- a-InGaZnO₄ (low density, 5.24 g/cc), In atom (bonded to 5 O; 3.52 Å from the defect) at an O vacancy holding two H (charge +2; as one H on metal and a hydroxyl; the missing O was bonded to 2 Ga and 1 Zn; nearest metals Ga at 1.8 Å, Zn at 2.0 Å, Ga at 2.7 Å, Zn at 3.1 Å and Zn at 3.6 Å): r2SCAN meta-GGA (remark: such values missed their lab check, which had only other elements; a learned potential made the glass) ¹¹⁵In quadrupolar coupling constant C_Q 162 MHz, electric field gradient asymmetry parameter 0.81
- amorphous InZnO_x (In/Zn = 1/3), In atom (bonded to 6 O; 3.95 Å from the defect) at an O vacancy (charge 0; the missing O was bonded to 2 In and 2 Zn; nearest metals Zn at 1.6 Å, Zn at 1.8 Å, In at 1.9 Å, In at 2.8 Å and Zn at 2.9 Å): LAK on r2SCAN geometries (remark: such values missed their lab check, which had only other elements; a learned potential made the glass; the sign means little, as η is near 1) ¹¹⁵In quadrupolar coupling constant C_Q 161 MHz
- non-crystalline In–Ga–Zn oxide with [In]:[Ga]:[Zn] = 5:1:3, In atom (neighbours O at 2.04, 2.12, 2.23 and 2.28 Å; H at 1.86 Å; nearest metal Zn at 3.09 Å; 1.86 Å from the defect) at an O vacancy holding two H (charge 0; as two H on metals; the missing O was bonded to 3 In and 1 Zn; nearest metals In at 1.9 Å, In at 2.5 Å, In at 2.5 Å, Zn at 2.6 Å and In at 3.6 Å): LAK on r2SCAN geometries (remark: such values missed their lab check, which had only other elements; a learned potential made the glass) ¹¹⁵In quadrupolar coupling constant C_Q -246 MHz, electric field gradient asymmetry parameter 0.35
- non-crystalline In–Ga–Zn oxide with [In]:[Ga]:[Zn] = 4:1:1, In atom (bonded to 5 O; 2.75 Å from the defect) at an O vacancy holding one H (charge +1; as H on metal; the missing O was bonded to 4 In; nearest metals In at 2.0 Å, In at 2.1 Å, In at 2.2 Å, In at 2.8 Å and In at 3.7 Å): r2SCAN meta-GGA (remark: such values missed their lab check, which had only other elements; a learned potential made the glass) ¹¹⁵In quadrupolar coupling constant C_Q -275 MHz, electric field gradient asymmetry parameter 0.46
- non-crystalline In–Ga–Zn oxide with [In]:[Ga]:[Zn] = 2:1:1, In atom (bonded to 5 O; 3.12 Å from the defect) at interstitial H (charge -1; as H on metal; nearest metals Ga at 1.9 Å, In at 2.0 Å, Zn at 2.5 Å, In at 3.0 Å and In at 3.1 Å): HSE06 on r2SCAN geometries (remark: such values missed their lab check, which had only other elements; a learned potential made the glass; usually not the lowest form at this charge) ¹¹⁵In quadrupolar coupling constant C_Q 189 MHz
- amorphous InGaO_x (In/Ga = 3/1), In atom (bonded to 6 O at 2.09 to 2.30 Å), quenched sample no. 3, free of defects: HSE06 on r2SCAN geometries (remark: such values missed their lab check, which had only other elements; a learned potential made the glass) ¹¹⁵In quadrupolar coupling constant C_Q 171 MHz